AlCl2F (space group Immm) by r2SCAN+rVV10 => hole effective mass along b 0.85 m_e, hole eff. mass (a direction) 3.7 m_e, hole effective mass along c 11 m_e
Y12Si5S28 (space group P1) by r²SCAN => valence-band hole effective mass at an angle of 2° to a 1.6 m_e, hole effective mass m_h* at 4° to the [01−1] axis 41 m_e
NaLiWF6 (space group C2/c) by r2SCAN+U => hole eff. mass (a direction) 9.2 m_e, hole effective mass along b 30 m_e
Zn4MnTe4Se (space group I-4) by r2SCAN+rVV10 => hole eff. mass (ab plane) 0.84 m_e, hole effective mass along c 0.73 m_e
Ba2Cu3O4F2 (space group I4/mmm) by r²SCAN => hole eff. mass (ab plane) 0.96 m_e
K5Zr2F13 (space group C2/m) by r²SCAN => hole effective mass along b 10 m_e
GaOCl (space group Pmmn) by r2SCAN+rVV10 => hole effective mass along b 1.2 m_e, hole eff. mass (a direction) 1.6 m_e, hole effective mass along c 7.0 m_e
RbPd2Se3 (space group R-3m) by r2SCAN+rVV10 => hole eff. mass (ab plane) 1.3 m_e, hole effective mass along c 7.0 m_e
Li3RuH7 (space group P4_2/mnm) by r²SCAN => hole eff. mass (ab plane) 12 m_e, hole effective mass along c 26 m_e
K3LaGe2O7 (space group P6_3/mmc) by r²SCAN => hole eff. mass (ab plane) 2.2 m_e
Cs2SeOF4 (space group Cmcm) by r²SCAN => hole effective mass along c 13 m_e, hole eff. mass (a direction) 15 m_e
Tl3U2NpTe6 (space group C2/m) by r2SCAN+rVV10 => hole effective mass along b 0.42 m_e, hole eff. mass (a direction) 0.56 m_e
BaGa2GeS6 (space group P1) by r²SCAN => hole effective mass at 23° from the normal to the ac plane 0.90 m_e, hole effective mass m_h* at 21° to the [1−11] axis 2.7 m_e, hole effective mass m_h* at 17° to the [10−1] axis 3.8 m_e
Ra2InO3Br (space group P4/nmm) by r²SCAN => hole eff. mass (ab plane) 0.75 m_e
K7O2BrCl2 (space group I4/mmm) by r2SCAN+rVV10 => hole eff. mass (ab plane) 1.2 m_e
ErMo2SbO9 (space group C2/c) by r²SCAN => valence-band hole effective mass at an angle of 11° to a 6.7 m_e, hole effective mass at 11° from the normal to the ab plane 18 m_e